Calculated properties

formula, space group, case, theory, remark, result
the reaction CoCl2* → CoCl* + Cl* on Co/Si-terminated CoSi(100) precovered with 6.8 CH3 per nm², -, 1.17 nm² cell, optB88-vdW//rev-vdW-DF2, "this method puts whole depositions too far uphill; the layer rearranges into a higher form than its reference, and a lower one may exist", reaction energy for separately adsorbed reactants and products -0.13 eV
Si-site B complexed with H in the vicinity of the Si(001)–Si4O5N2 interface, -, "7.7 Å deep in Si, measured from interface 1", HISS, one site in one model; one charge is only metastable; the passivant doesn't stay bonded at the defect; the same calculation in HSE06 missed its lab check, "ε(-1/-2) − E_VBM, Si 1.79 eV"
RhSi, "Pnma, no. 62", "substitutional Os impurity at the Rh site, chemical potentials bounded by the elemental phases or spontaneous vacancy formation, competing compounds not considered", RPBE on r2SCAN geometries, not checked against measurements, dissolution energy of Os from bulk Os (Rh-rich) 1.01 eV; dissolution energy of Os from bulk Os (Si-rich) -0.57 eV
aqueous ligand substitution [Ge(OH)5]⁻ + C6H6O3 → [Ge(C6H5O3)(OH)4]⁻ + H2O, -, "ligand, in any protonation state: maltolate", LC-ωPBE-D3(BJ)/SMD//B3LYP-D4 with no outer waters, "not checked against measurements, and ωB97M-V/SMD's mean absolute error on binding constants is 9.3 log units", base-10 logarithm of the equilibrium constant at 25 °C 1.9
InAl3As4, "P-43m, no. 215", "Mg interstitial, ordered phase of the alloy", HSE06, a further charge may be stable; a lower state may be missing; the guest may have taken a host atom's site; this method missed its lab check, lowest stable defect charge state 0.00 e
SiH2CH3 adsorbed on Si-terminated tetragonal MoSi2(112) precovered with 6.5 CH3 per nm², -, supercell area of 1.24 nm², optB88-vdW//rev-vdW-DF2, the same calculation in rev-vdW-DF2 missed its lab check on clean surfaces; the surface itself rearranges; the layer has a lower arrangement that the search missed; may include a further rebuilding of the surface, "energy of formation from CH4(g), SiH4(g) and H2(g) 0.03 eV; adsorption energy penalty vs. the clean surface (positive = weaker binding) 0.69 eV"
wurtzite GaN, -, "complex of a substitutional P impurity at the N site and a substitutional Be impurity at the Ga site, charge +1, atom: P with 1 N at 1.89 Å, 1 Be at 2.14 Å and 3 Ga at 2.24 to 2.49 Å, part of the defect", HSE06 ΔSCF on r2SCAN geometries, "such values missed their lab check, which had only other elements", ΔE_B(P 2p) relative to P_Ga (q = +2) -4.51 eV
amorphous Ga-Zn oxide (Ga:Zn = 1:2), -, "Zn atom (neighbours O at 1.89, 1.92, 1.98 and 2.06 Å; nearest metal Zn at 3.00 Å; 2.43 Å from the defect) at interstitial H (charge +1; as a hydroxyl; nearest metals Ga at 2.3 Å, Zn at 2.4 Å, Ga at 2.4 Å, Ga at 2.6 Å and Zn at 2.7 Å)", HSE06 ΔSCF on r2SCAN geometries, "not checked against measurements; a learned potential made the glass; without the cell's charged background, about 0.2 eV higher per unit of positive charge", Zn 2p core-level binding energy shift relative to the Zn average in the defect-free film 0.13 eV
2H-WSe2, "P6_3/mmc, no. 194", "substitutional Re impurity at the W site, M_tot = 1 μ_B at q = 0, M_tot = 0 μ_B at q = -1", HSE06, such energies were too low in their lab check, "vertical optical transition energy for electron ionization at q = -1 0.26 eV; vertical PL energy, valence band hole captured by the defect at q = -1 1.18 eV"
O on N's site with added H near the interface of pseudomorphic Al0.25Ga0.75N on GaN(0001), -, "4.2 Å inside GaN from interface 1, Al0.25Ga0.75N/GaN on the (0001) Ga face", HISS, one site in one model; a metastable level in HSE06; the passivant doesn't stay bonded at the defect; the same calculation in HSE06 missed its lab check, +2/+1 trap level above the GaN valence band edge 3.76 eV; +1/0 trap level above the GaN valence band edge 1.75 eV
added oxygen atom in amorphous Ru80P20, -, "1.99, 2.02, 2.03 and 2.08 Å from four nearby ruthenium atoms, at one cell's lowest-energy site", r²SCAN, a learned potential made the glass, "lowest of the three local vibrational mode (LVM) frequencies of O in the frozen host 425 1/cm; second-highest of the three vibrational frequencies of O in the frozen host 462 1/cm; vibrational frequency ν_max of O (highest of 3 modes, fixed host) 548 1/cm"
amorphous In-Zn oxide (In:Zn = 1:3), -, "O atom (neighbours Zn at 1.90 Å (which has 4 O), Zn at 2.02 Å (4 O), Zn at 2.04 Å (4 O), In at 2.07 Å (5 O); 2.38 Å from the defect) at an O vacancy (charge +2; the missing O was bonded to 2 In and 2 Zn; nearest metals Zn at 2.3 Å, Zn at 2.4 Å, In at 2.5 Å, In at 2.6 Å and Zn at 2.9 Å), 1 eV broadening, energy scale calibrated to ZnO's measured peak", LAK with a full core hole on r2SCAN geometries, such values missed their lab check; a learned potential made the glass, "E_onset (O K-edge, σ = 0.25 Mb) 531.79 eV; center of mass of the O K-edge XAS spectrum between 528 and 548 eV 538.66 eV; O K-edge XAS peak position (1st of 3 peaks) 533.1 eV; O K-edge absorption peak energy (2nd of 3 peaks) 535.9 eV; position of the 3rd of 3 oxygen K-edge X-ray absorption peaks 537.9 eV"